Calculated properties

1. triclinic Ag3 Cu3 P2 S8 (P1, #1), Ni at an interstitial site (Niᵢ): r2SCAN, against HSE06's band edges depth of the donor charge transition level from the CBM 1.60 eV, acceptor ionization energy ΔE_A from the valence band edge 2.16 eV, deepest defect level measured from the nearest band edge 0.73 eV
2. Sc4Hf3O12 (P-1), Mn on Sc's site: r2SCAN, against HSE06's band edges depth of the donor charge transition level from the CBM 3.91 eV, acceptor ionization energy ΔE_A from the valence band edge 3.13 eV, deepest defect level measured from the nearest band edge 2.88 eV
3. SrCaMgP2 (Cmc21), interstitial Ag: a hydrogen-like model (on r2SCAN+rVV10's band mass) (remark: a hydrogen-like estimate) depth of the donor charge transition level from the CBM 0.02 eV, deepest defect level measured from the nearest band edge 0.02 eV
4. tetragonal Ca2 Ge7 O16 (P4̄b2, #117), Sn at an interstitial site (Snᵢ): r2SCAN, against HSE06's band edges depth of the donor charge transition level from the CBM 0.95 eV, deepest defect level measured from the nearest band edge 2.00 eV